First-principles data

Crystal	Case	Theory	Remark	²H NMR quadrupolar coupling parameter C_Q [MHz]	Asymmetry parameter of the nuclear quadrupole interaction
low-density amorphous InGaZnO4 (5.53 g/cm³)	H atom (of a hydroxyl; nearest O at 1.010 and 1.62 Å; its O has Ga at 1.89 Å (which has 4 O), In at 2.16 Å (6 O)) at interstitial H (charge -1; as a hydroxyl; nearest metals Ga at 2.3 Å, Zn at 2.6 Å, In at 2.8 Å, In at 2.8 Å and Zn at 2.9 Å)	HSE06 on r2SCAN geometries	such values missed their lab check, which had only other elements; a learned potential made the glass; it may ionize in a larger cell; metals trap two of the electrons, and in HSE06 such forms are almost never as stable as charge +1; includes a lasting rearrangement of the glass	0.170	0.12